Simulation summary

Crystal & Space group & Case & Method & Remark & Result \\
\hline
(10-11) Pd2PtTe6 surface & R-3 & 11.3-Å-thick slab & r2SCAN & - & N(E) within ~0.2 eV of EF 0.396 states/eV per atom \\
(100) Rh3BSn surface & P4/mbm & 11.4-Å-thick slab & r²SCAN+SOC & - & N(E) within ~0.2 eV of EF 0.411 states/eV per atom \\
Pt2PdIn4 & R-3m & (10-11) surface, 3.6 Å film & r2SCAN & doubtful: the k-mesh, or the interpolation on it, may be too coarse & N(E) within ~0.2 eV of EF 0.440 states/eV per atom \\
(110) InCuAgMg surface & F-43m & 6.9-Å-thick slab & HSE06 & doubtful & N(E) within ~0.2 eV of EF 0.300 states/eV per atom \\
CrPd4 & I4/m & (001) surface, 5.8 Å film & HSEsol & not the ground state & N(E) within ~0.2 eV of EF 0.394 states/eV per atom; degree of spin polarisation around EF 38.74 %; maximum spin magnetic moment on a single atom 3.788 Bohr magnetons \\
PdFeYSi2 & I-4m2 & - & r2SCAN & - & N(E) within ~0.2 eV of EF 0.442 states/eV per atom \\
(101) ScLa4 surface & I4/mmm & 10.7-Å-thick slab & PBEsol & - & N(E) within ~0.2 eV of EF 1.681 states/eV per atom \\
(110) CuNiRu2 surface & P4/mmm & 3.6-Å-thick slab & vdW-DF3-opt2 & doubtful & N(E) within ~0.2 eV of EF 1.554 states/eV per atom \\
Cu7Pd2 & P-31m & - & TM & - & N(E) within ~0.2 eV of EF 0.372 states/eV per atom \\
(100) Sn2NiAuBa surface & P4/nmm & 7.0-Å-thick slab & r²SCAN+rVV10 & - & N(E) within ~0.2 eV of EF 0.634 states/eV per atom \\
Ru3B & Cmcm & - & PBEsol & - & N(E) within ~0.2 eV of EF 0.777 states/eV per atom \\
In8Au & I4/mmm & - & MS-B86bl & - & N(E) within ~0.2 eV of EF 0.403 states/eV per atom \\
(110) Mo3Nb2Ti surface & P4/mmm & 6.7-Å-thick slab & HSE03 & doubtful & N(E) within ~0.2 eV of EF 0.814 states/eV per atom \\
AuAg2S2 & I4/mmm & (101) surface, 7.2 Å film & PBEsol & - & N(E) within ~0.2 eV of EF 0.517 states/eV per atom \\
Zr3PtNi2Zn3 & P-62m & (10-10) surface, 18.0 Å film & MS-PBEl & - & N(E) within ~0.2 eV of EF 0.731 states/eV per atom \\
Ti3RhPt2 & - & (110) film, about 8 Å thick ({110} on the underlying tetragonal axes) & PBEsol & - & N(E) within ~0.2 eV of EF 1.359 states/eV per atom \\
PtGdSi & - & (110) film, ~7 Å thick, outermost Pt replaced by Ni & HSEsol & - & N(E) within ~0.2 eV of EF 0.401 states/eV per atom; degree of spin polarisation around EF 16.17 %; maximum spin magnetic moment on a single atom 7.161 Bohr magnetons \\
CoAu2Zn5 & I4/mmm & (100) surface, 5.9 Å film & LDA & - & N(E) within ~0.2 eV of EF 0.403 states/eV per atom \\
(100) YLa2Mg surface & C2/m & 13.1-Å-thick slab & PBEsol & - & N(E) within ~0.2 eV of EF 1.239 states/eV per atom \\
(100) SnLaO surface & P4/nmm & 8.1-Å-thick slab & r2SCAN & - & N(E) within ~0.2 eV of EF 0.210 states/eV per atom \\
(100) AlPt2 surface & Pnma & 10.8-Å-thick slab & LDA & - & N(E) within ~0.2 eV of EF 0.415 states/eV per atom \\
Al3Co2RhHf3 & P-62m & - & r²SCAN+rVV10 & - & N(E) within ~0.2 eV of EF 0.598 states/eV per atom \\
MoIr & P4/mmm & (110) surface, 3.9 Å film & PBEsol & doubtful & N(E) within ~0.2 eV of EF 1.028 states/eV per atom \\
AlPtY2 & P4/mmm & - & HSE06 & - & N(E) within ~0.2 eV of EF 0.330 states/eV per atom; average band velocity magnitude at EF 6.220 10⁵ m/s \\